Within harmonic transition-state theory on optB88-vdW//rev-vdW-DF2, the surface dissociation step AlH3I* + * → AlH2I* + H* on Al/Sc-terminated Al3Sc(111) (remark: the same calculation in rev-vdW-DF2 missed its lab check on barriers; a pose with a barely broken bond is lower; the saddle has no imaginary mode on a rigid slab) is found to have a log10(k_f/s⁻¹) at 200 °C of 12.4, a log10(k_f/s⁻¹) at 300 °C of 12.4 and a log10(k_f/s⁻¹) at 400 °C of 12.4.
CH3NH2(a) → CH3(a) + NH2(a) on the (110) face of CsCl-prototype RuSi terminated by both Ru and Si was studied in harmonic transition-state theory on rev-vdW-DF2 (remark: this method missed its lab check on barriers), where its log10(k_f/s⁻¹) at 200 °C equals -10.0, its log10(k_f/s⁻¹) at 300 °C equals -6.0, its log10(k_f/s⁻¹) at 400 °C equals -3.2, its base-10 logarithm of the per-site reverse rate constant in s⁻¹ at 300 °C and unit coverages equals -3.4 and its reactive sticking coefficient at 300 °C (log10) equals -13.3.
A nitrogen-on-oxygen substitution in θ-alumina (charge 0, spin 1/2, on the O site with 3 Al at a mean 1.79 Å, about Cs symmetry, nucleus: Al with 5 O at 1.88 to 2.02 Å and 1 N at 1.91 Å, 1.91 Å from the atom with the most spin) was studied in DFT-HSE06 (remark: the isotropic part lacks core polarization), where its ²⁷Al principal hyperfine constant A_ii (smallest in magnitude) equals -27.7 MHz, its aluminum-27 A-tensor principal value ranked second by magnitude equals -29.7 MHz and its principal ²⁷Al hyperfine coupling of largest magnitude equals -30.3 MHz.
Within HISS, N on O's site in amorphous InGaZnO4 of low density (5.24 g/cm³) (at an O site originally bonded to Ga at 1.86 Å, Ga at 1.90 Å, Zn at 2.03 Å, Zn at 2.27 Å, Fermi level at the conduction band minimum, against ½N2 and ½O2) (remark: a learned potential made the glass; not checked against measurements, and a related check on crystals missed; one site in one model; includes a lasting rearrangement of the glass) is found to have a defect formation energy, q = +1 of 6.95 eV.
an adlayer of IrCp on Ir(111) (slab cell with a surface area of 1.03 nm²) was studied in rev-vdW-DF2, where its work function Φ at 1.0 nm⁻² equals 4.45 eV, its average net Bader charge on each adsorbate at 1.0 nm^-2 equals 0.28 e, its work function Φ at 1.9 nm⁻² equals 4.00 eV, its average net Bader charge on each adsorbate at 1.9 nm^-2 equals 0.17 e, its work function Φ at 2.9 nm⁻² equals 3.67 eV and its average net Bader charge on each adsorbate at 2.9 nm^-2 equals 0.13 e.
Within B2GP-PLYP-D3(BJ)//ωB97X-D3(BJ), the gas-phase dissociative ionization e⁻ + Ir(C5Me5)(C2H4)2 → Ir(C2H4)2 + C5Me5⁺ + 2 e⁻ (remark: not checked against measurements) is found to have a thermochemical threshold E_th(0 K) of 11.01 eV.
Migration of the N_{C}–V_{C} pair in 3C-silicon carbide (F-43m) (path: the lowest for long-range travel, charge +1) was studied in DFT-PBEsol (remark: a rival form or path lies close; not checked against measurements), where its minimum eigenvalue of ΔP_ij = P_ij(saddle) − ⟨P_ij(ground state)⟩, averaged over orientations, P being the elastic dipole tensor (positive for expansion) equals -10.6 eV, its middle eigenvalue of ΔP = P_saddle − ⟨P_ground state⟩, with ⟨ ⟩ the average over orientations (positive for lattice expansion) equals -6.6 eV and its highest principal value of the activation elastic dipole tensor (saddle point minus orientation-averaged ground state, positive for expansion) equals 22.6 eV.
The oxygen recoil atom in magnesium oxide (Fm-3m) (6-fold coordinated by Mg, 184 atoms in the cell, 0 K, knock-on direction ≈3° from [110] and 44° from an outward bond vector, O atom 3.0 Å ahead and 0.2 Å off that line) was studied in r2SCAN molecular dynamics (remark: this method missed its lab check in oxides; from the kinematics of one head-on collision with a free atom), where its minimum incident H ion energy to transfer the threshold displacement energy (any surviving defect) equals 88.3 eV, its minimum incident He ion energy to transfer the threshold displacement energy (any surviving defect) equals 30.8 eV, its minimum incident B ion energy to transfer the threshold displacement energy (any surviving defect) equals 20.5 eV, its minimum incident F ion energy to transfer the threshold displacement energy (any surviving defect) equals 19.8 eV, its minimum incident Ar ion energy to transfer the threshold displacement energy (any surviving defect) equals 24.1 eV and its minimum incident As ion energy to transfer the threshold displacement energy (any surviving defect) equals 34.0 eV.
Within transition-state theory on rev-vdW-DF2//r2SCAN+rVV10, acetylacetone (enol) adsorbed on a-HfO2 with a surface OH coverage of 6.7 per nm² (in-plane cell area 1.19 nm²) (remark: not checked against measurements; one patch of a glass that a learned potential made) is found to have an E_a(molecular desorption, 250 °C) in the Arrhenius rate law of 1.03 eV, a base-10 logarithm of the rate constant for desorption of the intact molecule in s⁻¹ at 150 °C of 5.7, a base-10 logarithm of the rate constant for desorption of the intact molecule in s⁻¹ at 250 °C of 8.0, a base-10 logarithm of the rate constant for desorption of the intact molecule in s⁻¹ at 350 °C of 9.6 and a base-10 logarithm of the rate constant for desorption of the intact molecule in s⁻¹ at 450 °C of 10.7.
Within r2SCAN+rVV10, the etch step (*O)2SiF2 + CF2(g) → (*O)SiF2-CF2-*O (CF2 inserting into the Si-O back bond) on a-SiO2 with 4.1 F atoms/nm² (Si–F = 1.56/1.58 Å and Si–O = 1.60/1.61 Å for one Si of the site before scission of its 1.61 Å bond, 1.45 nm² supercell) (remark: one patch of a glass that a learned potential made; one site of one small amorphous model; the surface is metastable, as it has a lower form) is found to have a Si-C distance at the transition state (a bond that the reaction forms) of 1.92 Å, a O-C distance at the transition state (a bond that the reaction forms) of 1.62 Å, a scissile Si–O bond length in the transition structure of 1.87 angstrom and a TS imaginary frequency (lower bound) of 202 1/cm.
the reaction 13/15 Al3Ta(s) + TaI5(g) → 14/15 Ta2Al(s) + 5/3 AlI3(s) was studied in optB88-vdW//rev-vdW-DF2 (remark: this method missed its lab check, putting depositions too far uphill), where its reaction energy (electronic) equals -2.90 eV, its free energy change of the reaction at 200 °C, 1 bar of each gas equals -2.08 eV, its free energy change of the reaction at 300 °C, 1 bar of each gas equals -1.93 eV and its free energy change of the reaction at 400 °C, 1 bar of each gas equals -1.78 eV.
Within rev-vdW-DF2, an adlayer of atomic Br on Al-terminated Al3Ti(110) (1.4 nm² cell) (remark: not checked against measurements; the surface itself rearranges) is found to have an average formation energy per adsorbate with respect to Br2 gas, 7.1 adsorbates/nm² of -1.90 eV.
Within ωB97M-V//PBE0-D3(BJ), the gas-phase reaction [ZnMeF]2 → 2 ZnMeF (remark: not checked against measurements) is found to have a Δ_dissH(298 K) of 113.6 kJ mol⁻¹, a reaction Gibbs free energy at 298 K and 1 bar of 78 kJ mol⁻¹, a reaction Gibbs free energy at 500 K and 1 bar of 50 kJ mol⁻¹ and a reaction Gibbs free energy at 700 K and 1 bar of 22 kJ mol⁻¹.
Within PBEsol at r2SCAN's lattice, a boron–hafnium defect pair (B_{Si}–Hf_{Si}) in beta-silicon nitride (charge 0, C1 but nearly Cs symmetry, local vibrational mode: the highest of 3, mostly of atoms other than the defect's B, in a phonon gap) (remark: its lab check passed, but had no case like this) is found to have a ν_harm of 815 1/cm.
Within DFT-r2SCAN, titanium nitride (Fm-3m) (constant hydrostatic P = −2 GPa, (110)[1-10] shear, other σ_ij relaxed, stress and strain referenced to the state under P alone) (remark: past the first instability in r2SCAN) is found to have a ρv² of the slowest elastic wave under 14% shear strain of 86.6 GPa and a ρv² of the slowest elastic wave under 17.5% shear strain of 35.0 GPa.
Within transition-state theory with Eckart tunneling on ωB97M-V//ωB97X-D3(BJ), the gas-phase reaction H2O + Si(NH2)(OSiH3)3 → NH3 + Si(OH)(OSiH3)3 (second reactant: a molecular model of an amino group on oxide; surface modeled: silicon oxynitride) (remark: not checked against measurements) is found to have a base-10 logarithm of the limiting high-pressure rate constant k_∞ in cm³ molecule⁻¹ s⁻¹ at 100 °C of -27.8, a base-10 logarithm of the limiting high-pressure rate constant k_∞ in cm³ molecule⁻¹ s⁻¹ at 200 °C of -25.1, a base-10 logarithm of the limiting high-pressure rate constant k_∞ in cm³ molecule⁻¹ s⁻¹ at 300 °C of -23.3 and a base-10 logarithm of the limiting high-pressure rate constant k_∞ in cm³ molecule⁻¹ s⁻¹ at 400 °C of -22.1.